* LaGe2 (space group R-3m): SCAN mean density of states in a window of roughly ±0.2 eV centred on E_F 0.578 states/eV per atom, average band velocity magnitude at E_F 4.747 10⁵ m/s
* BaNi2Ge2 (space group Fmmm): DFT-PBEsol mean density of states in a window of roughly ±0.4 eV centred on E_F 0.645 states/eV per atom, ω_max(Γ) of the simulation cell 260.6 cm⁻¹